Calculated properties

crystal	space group	system	theory	remark	result	experiment
zinc-blende NTc	-	-	r2SCAN+rVV10	-	calculated density 7.92 g/cm3; decomposition energy (negative if stable) 172 meV atom⁻¹; cohesive energy 5.76 eV per atom; DOS at the Fermi level 0.43 per eV per atom	-
SmMnSbO	P4/nmm	-	HSE	4f levels left out	calculated band gap 1.01 eV	-
AlF4In	Pnma	-	at 0 K, the Pockels tensor	-	largest clamped electro-optic coefficient 0.00 pm/V; maximum clamped EO figure of merit n³r/εr (εr in the field direction) 0.00 pm/V; clamped Pockels figure of merit n³r maximised over direction 0.0 pm/V	-
In3SbTe2	Immm	-	r2SCAN+rVV10	-	modulus of rigidity 27 GPa; Young's modulus 69 GPa	-
TlHoTe2	R-3m	-	r2SCAN+rVV10	4f moments left out	magnetic moment 0.00 μB/atom	-
Ba4Cu3Si20 clathrate	-	-	r²SCAN	-	magnetic moment 0.00 μB/atom	-
PtSnSe	R3	-	r2SCAN+rVV10	-	magnetic moment 0.00 μB/atom	-
Au6Ge3P12Si6Sn	R3m	-	r²SCAN	-	bulk modulus K 93 GPa	-
AlCuGe2P4	I-4	temperature: 300	r2SCAN+rVV10	-	phonon thermal conductivity κph in the direction where it is highest, from the Boltzmann equation with r2SCAN at 300 K 40.85 W/m·K; isotropic average of the lattice thermal conductivity tensor at 300 K without isotopic disorder (phonon Boltzmann equation, r2SCAN meta-GGA) 42.04 W/m·K; four-phonon (4ph) share of scattering among the phonons responsible for heat transport at 300 K from the Peierls–Boltzmann equation in r2SCAN 7.0 %; MFP below which phonons contribute 50% of κ_lat at 300 K (r²SCAN, BTE) 495.8 nm; lattice thermal conductivity κa at 300 K from r2SCAN BTE calculations 40.85 W/m·K; b-axis lattice thermal conductivity at 300 K from the Boltzmann transport equation with r2SCAN 40.85 W/m·K	-
AgAl4K3O8	P2_1/c	(011) facet	r2SCAN+rVV10	-	surface energy σ 1.23 J/m2	-
α-HgS	-	(10-10) facet	r²SCAN	-	ionisation energy 6.10 eV	HgS (phase not stated): ionisation energy 5.9 eV (photoelectric threshold)
BaO4Pd2	I4_1/a	-	r2SCAN, with independent particles	-	film extinction coefficient at 248 nm 0.92; film refractive index at 248 nm 1.71	-
BF7S	P3	-	r2SCAN+rVV10	-	calculated density 2.44 g/cm3; decomposition energy (negative if stable) 16 meV atom⁻¹; cohesive energy 4.07 eV per atom	-
Cl6Na2Ti	P-3m1	-	r2SCAN+U+rVV10	-	bulk modulus K 24 GPa	-
CaIrO3-type F3NaNi	-	-	r²SCAN	-	calculated density 4.22 g/cm3; decomposition energy (negative if stable) 14 meV atom⁻¹; cohesive energy 4.23 eV per atom	-
Be18Si5C14	P-4m2	-	r²SCAN	-	atomic volume 7.7 Å3/atom	-
CuInSiTe4	I-4	temperature: 900, bands: hse06, carriers: electrons, doping: 19	AMSET without the carriers' screening of phonons (r2SCAN's bands fitted to HSE06's, with spin-orbit coupling)	-	Fröhlich scattering fraction for electrons in the impurity-free crystal at 900 K 88 %; inverse electron lifetime due to polar phonons in the impurity-free crystal at 900 K 96.3 per ps; σ (AMSET, ne = 10¹⁹ cm⁻³, T = 900 K) 33 S/cm; AMSET-predicted Seebeck coefficient α at 900 K for 10¹⁹ cm⁻³ electron doping -447 uV/K	-
Al3As4In	I-42m	-	HSE	-	magnetic moment 0.00 μB/atom	-
PbSbTe3	Cm	-	r²SCAN	-	bulk modulus K 32 GPa	-
ScAlCO	P3m1	start: r²SCAN, carriers: electrons	G0W0 from r2SCAN, with spin-orbit coupling where it matters, at 300 K	-	DOS mass of electrons mde from G0W0 quasiparticle bands 2.02 mₑ	-
Nb9O40Sc10Ta	P2	-	r²SCAN	-	atomic volume 11.6 Å3/atom	-
Suzuki-type Br8Li6Mg	Fm-3m	-	r²SCAN	-	magnetic moment 0.00 μB/atom	-
MoO6W	P1	-	a switching path (energies and Berry phases in r2SCAN+U)	-	ideal switching field 39.8 MV/cm	-
MgO3Pt	R3c	(11-20) facet	r²SCAN	-	ionisation energy 6.19 eV	-
BCr	Cmcm	-	r²SCAN	-	calculated density 6.31 g/cm3; cohesive energy 5.26 eV per atom; DOS at the Fermi level 0.53 per eV per atom	density 6.05 g/cm³ (orthorhombic (ξ), pycnometry)
NaSbSe2	R-3m	-	r2SCAN+rVV10	-	magnetic moment 0.00 μB/atom	-
Ge3N4	Pmn2_1	-	HSE	-	calculated smallest direct gap 3.17 eV	-
NiO2	Fd-3m	temperature: 300	r2SCAN+U	-	phonon thermal conductivity κph in the direction where it is highest, from the Boltzmann equation with r2SCAN+U at 300 K 96.11 W/m·K; directionally averaged isotopically pure lattice thermal conductivity κ_lat at 300 K from the Boltzmann transport equation with r²SCAN+U 106.78 W/m·K; 4-phonon to total scattering rate ratio τ_4ph⁻¹/τ_tot⁻¹ for heat-carrying modes (phonon BTE, r2SCAN+U, 300 K) 2.0 %; phonon mean free path at 50% cumulative lattice thermal conductivity at 300 K (BTE, r2SCAN+U) 199.1 nm; a-axis lattice thermal conductivity κ_lat at 300 K (r2SCAN+U, phonon BTE) 96.11 W/m·K; r2SCAN+U phonon thermal conductivity in the b direction at 300 K from the Boltzmann transport equation 96.11 W/m·K	-
Ag4SO4	I-42m	-	r²SCAN	-	magnetic moment 0.00 μB/atom	-
β-PbO	Pbcm	-	r²SCAN	-	modulus of rigidity 11 GPa; Young's modulus 28 GPa	-
AlAsO4	I4_1md	-	r²SCAN	-	magnetic moment 0.00 μB/atom	-
Heusler Cu2DyIn	-	compare: mixture	DFT-LDA	4f levels left out	calculated LDA band gap 0.00 eV	-